First-principles data

Within r2SCAN+rVV10, BiInSn<sub>2</sub>Te<sub>5</sub> [Cmc2<sub>1</sub>] is found to have an E above hull of 35 meV/atom, an E<sub>coh</sub> of 3.02 eV/atom, a crystallographic density D<sub>x</sub> of 6.55 g/cm^3 and a formation energy per atom including spin-orbit coupling of -0.252 eV/atom.
Within r²SCAN, GdSc(BO<sub>3</sub>)<sub>2</sub> [R-3] is found to have a n(B 2p) per atom summed over filled states of 1.0, a barycentre of the filled part of the B 2p band referenced to the valence band edge E<sub>v</sub> of -4.38 eV, a n(O 2p) per atom summed over filled states of 4.9 and a barycentre of the filled part of the O 2p band referenced to the valence band edge E<sub>v</sub> of -2.65 eV.
Within r²SCAN, Ca<sub>3</sub>IrN<sub>3</sub> [P6<sub>3</sub>/m] is found to have a shortest Ir–N bond length of 1.90 Å and a shortest Ca–N bond length of 2.43 Å.
Ba2MgPtO6 [Fm-3m] was studied in r²SCAN, where its D(E<sub>F</sub>) equals 0.29 per eV per atom.